With r²SCAN, we obtain for a nitrogen antisite on the boron site in c-boron nitride (most favourable atomic arrangement for each defect charge) (remark: not checked against measurements) an Ω$_{rel}$ for q = +2 with E$_F$ at the valence-band maximum of 0.3 Å³, a V$_{rel}$ (q = +2, E$_F$ = CBM) of 1.3 Å³, a strain derivative of the defect formation energy, dE_f/dε, for biaxial tension in the (001) plane, q = +2, E$_F$ at the VBM of -11 meV/% and a strain sensitivity of the charged-state formation energy at the VBM, q = +2, uniaxial tensile stress along [110], signed per unit tensile strain of -5 meV/%.
With r²SCAN, we obtain for a substitutional carbon dopant in diamond-cubic germanium (at the measured lattice, charge 0, Td symmetry, atom: the defect's C, with 4 Ge as neighbours) an on-site force constant along the stiffest axis (all other atoms fixed) of 10.8 eV/Å², an on-site IFC (intermediate axis, other atoms fixed) of 10.8 eV/Å² and a self-force constant along the softest principal axis with the rest of the lattice frozen of 10.8 eV/Å².
With HSE06, we obtain for a vacant O site with H introduced at the defect near the boundary between HfO$_2$ and (001)-oriented Si (0.3 Å into the amorphous HfO2 from interface 1, the upper (001) face of Si against HfO2) (remark: one site in one model; the defect moves or rebonds away from this site; a nearby site is lower; not checked against measurements) an energy released on binding a free H atom, with the defect in charge state 0 both before and after of 1.38 eV.
With PBEsol (partly with r2SCAN force constants) + T-matrix and Boltzmann transport, we obtain for Ga on Ge's site in zinc-blende GeSi [F-43m] (ordered model, charge -1, no free-carrier scattering, 1e20 defects/cm³) (remark: the same calculation in r2SCAN missed its lab check on dopants that give free carriers; the real, disordered material conducts heat much less well) a mean inverse phonon lifetime at 0.5 THz from defect-induced force-constant changes alone of 0.0013 ns⁻¹, a mean inverse phonon lifetime at 1 THz from defect-induced force-constant changes alone of 0.021 ns⁻¹, a mean inverse phonon lifetime at 1.5 THz from defect-induced force-constant changes alone of 0.12 ns⁻¹, a mean inverse phonon lifetime at 2 THz from defect-induced force-constant changes alone of 1.1 ns⁻¹, a mean inverse phonon lifetime at 3 THz from defect-induced force-constant changes alone of 15 ns⁻¹ and a mean inverse phonon lifetime at 4 THz from defect-induced force-constant changes alone of 14 ns⁻¹.
With optB88-vdW//rev-vdW-DF2, we obtain for the adsorbate reaction SiF* + H* ⟶ HF* + Si* on the (211) surface of iridium (remark: not checked against measurements) an energy of reaction with all species adsorbed separately of 2.06 eV.
With HSE06 on r2SCAN+rVV10 geometries, we obtain for P21/c monoclinic Hf$_{0.5}$Zr$_{0.5}$O$_2$ with 6.25% Al and 3.12% Ce cation-site substitution and 1.56% compensating O-site vacancies (fully relaxed, single Zr$_{15}$Hf$_{14}$Al$_2$CeO$_{63}$ SQS) (remark: not checked against measurements) a calculated bandgap energy (counting any defect levels) of 3.91 eV.
Calculations on the aqueous conversion of [Co(HO2)2(H2O)3] (trigonal bipyramidal, quartet, ligand bound by 2 O, protonated at O ×2) to [Co(HO2)2(H2O)2] (tetrahedral, quartet, ligand bound by 2 O, protonated at O ×2) (balanced by liquid water; ligand, in any protonation state: peroxide) with ωB97M-V/SMD//B3LYP-D4 with no outer waters (remark: not checked against measurements) yield a standard Gibbs energy change (ΔG°, 25 °C) of 9.3 kJ mol⁻¹.
With r2SCAN-D4//ωB97X-D3(BJ), we obtain for the gas-phase dissociative ionization e⁻ + CH2SiMe3 → CH3Si(CH)(CH3)2 + H⁺ + 2 e⁻ (parent molecule: trimethylsilylmethyl radical) (remark: not checked against measurements) a thermodynamic threshold energy at 0 K of 17.90 eV.
Calculations on a Ga atom (with a share of the trapped electrons; neighbours O at 1.84, 1.92 and 1.95 Å; nearest metal Zn at 2.35 Å; 2.82 Å from the defect) at interstitial H (charge -1; as a hydroxyl; nearest metals Zn at 2.3 Å, In at 2.6 Å, Ga at 2.7 Å, In at 2.8 Å and Ga at 2.8 Å) in amorphous In-Ga-Zn-O (In:Ga:Zn = 1:1:4) with HSE06 on r2SCAN geometries (remark: such values missed their lab check; a learned potential made the glass; it may ionize in a larger cell; metals trap two of the electrons, and in HSE06 such forms are almost never as stable as charge +1) yield a ⁷¹Ga NMR quadrupolar coupling parameter C_Q of -25.7 MHz and an electric-field-gradient (EFG) asymmetry η of 0.38.
With r²SCAN, we obtain for an O atom (bonded to 3 In and 1 Ga at 1.94 to 2.36 Å) in a-InGaO (In:Ga = 1:2) (sample 1, generated by quenching, no defect introduced) (remark: such values missed their lab check; a learned potential made the glass; the sign means little, as η is near 1) a ¹⁷O quadrupole coupling constant (C_Q) of -2.81 MHz and an electric-field-gradient (EFG) asymmetry η of 0.98.
With RPBE at r2SCAN's lattice, we obtain for the complex formed by a magnesium dopant on an aluminum site and an interstitial hydrogen atom in α-aluminum(III) oxide [R$\bar{3}$c, #167] (charge +2, C1 symmetry, local vibrational mode: the 2nd highest of 3, a bend or wag of H across its bond to O) a harmonic vibrational frequency of 1248 cm⁻¹.
With PBEsol ΔSCF on r2SCAN+rVV10 geometries, we obtain for a C atom (bonded to O, and to 2 Mo of the surface) of intact adsorbed CO on Mo(110)-(2×1)-O (θ = 1/2, 3-fold hollow sites) (coverage = 0.89/nm2) a BE(C 1s) relative to the Fermi edge with single-line experimental calibration of 285.34 eV.
Calculations on one N atom replacing one O atom in amorphous In-Ga-Zn oxide (In:Ga:Zn atomic ratio 4:1:1) (site average) with r²SCAN (remark: a learned potential made the glass; not checked against measurements, and a related check on crystals missed; a single hole may be bound too weakly) yield an effective electron correlation energy (U) of 0.32 eV.
With ωB97M-V//ωB97X-D3(BJ), we obtain for the gas-phase dissociative electron attachment e⁻ + Nb(NtBu)(OH)3 → Nb(NtBu)(OH)2 + OH⁻ (remark: not checked against measurements) a thermodynamic threshold energy at 0 K of 3.30 eV.
Calculations on the fifth transition state in the aqueous cleavage of the Si-N bond of Si(NH2)2F-NHSiH3 (a cluster model of silicon nitride) by NH3 (3 further explicit waters, etchant at 1 mol/L, associative path; at this point: H transfer) with B3LYP-D4/C-PCM yield an interatomic distance r(Si-N) for the bond to the departing group of 1.996 Å and a magnitude of the imaginary vibrational frequency of 1040 cm⁻¹.
With GGA-PBEsol, we obtain for an interstitial copper atom in rutile tin(IV) oxide (at the energy minimum of the migration path) (remark: not checked against measurements) a lowest principal elastic dipole moment at charge +1 and E$_F$ = E$_v$ (positive sign: defect expands the lattice) of 9.8 eV, an elastic dipole tensor, middle principal component, q = +1, E$_F$ at VBM, positive if the defect expands the lattice of 11.1 eV and an elastic dipole tensor, max. principal value (q = +1, E$_F$ at VBM, > 0 for expansion) of 15.7 eV.
Calculations on an O atom (neighbours Ga at 1.96 Å (which has 5 O), Zn at 1.97 Å (4 O), Zn at 1.98 Å (5 O), Zn at 2.06 Å (4 O); 3.55 Å from the defect) at an O vacancy (charge 0; the missing O was bonded to 1 In, 1 Ga and 2 Zn; nearest metals Ga at 1.4 Å, Zn at 1.4 Å, In at 2.5 Å, Zn at 2.7 Å and Zn at 3.4 Å) in amorphous In-Ga-Zn-O (In:Ga:Zn = 1:3:2) (spectral broadening 1 eV, measured ZnO peak used as the energy calibration standard) with LAK with a full core hole on r2SCAN geometries (remark: such values missed their lab check; a learned potential made the glass) yield an O K-edge XANES onset energy at σ = 0.25 Mb of 532.11 eV, a centre of gravity of the oxygen K-edge X-ray absorption spectrum over 528–548 eV of 538.92 eV, a location of the 1st of 2 maxima in the O K-edge absorption cross-section of 535.2 eV and an energy position of oxygen K-edge XANES peak 2 of 2 of 540.3 eV.
With r2SCAN + a Boltzmann-Landauer line model, we obtain for a polycrystalline fcc Rh interconnect line with no liner (aspect ratio of 2, T = 295 K, totally diffuse walls, grain length matching line width) (remark: not checked against measurements; some of the line model's inputs missed their lab checks; the functionals differ widely on the bulk resistivity) a R/L at 8 nm trench width of 984 Ω/μm, a R/L at 10 nm trench width of 548 Ω/μm, a R/L at 15 nm trench width of 195 Ω/μm, a R/L at 20 nm trench width of 95.9 Ω/μm and a R/L at 50 nm trench width of 11.5 Ω/μm.
With scalar-relativistic Hartree-Fock, we obtain for an isolated pair of neutral Sr and Sb atoms (lowest electronic state found, relative to the separate atoms) (remark: not checked against measurements) a two-body interaction energy at 2.2 Å separation of 4.573 eV, a two-body interaction energy at 2.4 Å separation of 2.566 eV, a two-body interaction energy at 2.6 Å separation of 1.187 eV and a two-body interaction energy at 2.8 Å separation of 0.225 eV.
Calculations on the reaction SiI2OH* → SiIOH* + I* on Si-terminated Mo3Si(110) with rev-vdW-DF2 yield a Si-I bond length in the transition state (breaking bond) of 4.04 Å, a modulus of the imaginary harmonic frequency of the transition structure on a rigid slab of 16 cm⁻¹, a transition-state net Bader charge of the adsorbate of -0.41 e and a zero-point energy contribution to the forward activation barrier of 0.00 eV.
With r2SCAN + transition-state theory with a kT/h prefactor, we obtain for an N dangling bond (backed by two Si and one Al) near the interface of Si3N4 on the polar faces of Al0.25Ga0.75N (1.2 Å into the amorphous Si3N4 from interface 1, the metal face, (0001), of Al0.25Ga0.75N against Si3N4, total charge 0, reaction: N-H + H′2 → N-H′ + HH′) (remark: one path at one site in one model; an end point may not be fully relaxed; more than one step, with one saddle converged; not checked against measurements) an order of magnitude, log10(k/s⁻¹), of the forward rate with zero-point vibrational energy correction at 125 °C of -0.7 and an order of magnitude, log10(k/s⁻¹), of the forward rate with zero-point vibrational energy correction at 400 °C of 5.1.
With PBEsol ΔSCF on r2SCAN+rVV10 geometries, we obtain for an N atom (bonded to 2 C and Zr) of intact adsorbed Zr(NMe2)4 on clean Si-Co-Si trilayer-terminated CoSi$_2$(111) (coverage = 0.91/nm2) (remark: not checked against measurements; the hole is probably overscreened in this small cell) a N 1s binding energy shift relative to N bonded to 2 C and Zr in gas-phase Zr(NMe2)4, with the work function of the adsorbate-free surface added of 0.45 eV.
With ωB97M-V/SMD//B3LYP-D4, we obtain for Si–Br bond rupture by F⁻(aq) in the post-halogen-etch silicon model cluster SiH(SiH$_3$)$_2$–Br (explicit solvation by 3 further H2O, 1 mol dm⁻³ etchant, by an associative mechanism) (remark: this method missed its lab check; the change with temperature is unreliable; rough, as its top isn't a saddle) a Gibbs free energy barrier at 80 °C (largest rise from the reactants or any preceding minimum) of 42.6 kJ mol⁻¹ and a log10 of the Eyring rate constant per bond (s⁻¹) at 80 °C and 1 M etchant of 6.6.
Calculations on a native silicon interstitial in α-quartz silicon(IV) oxide (charge +1, spin 1/2, about C1 symmetry, nucleus: O with 2 Si at 1.59 to 1.60 Å, 3.29 Å from the atom with the most spin) with r2SCAN on HSE06 geometries (remark: the state is in doubt) yield a ¹⁷O nuclear quadrupole coupling e²Qq/h of -5.29 MHz and a site spin magnetisation (Voronoi-cell integration) of 0.027 electrons.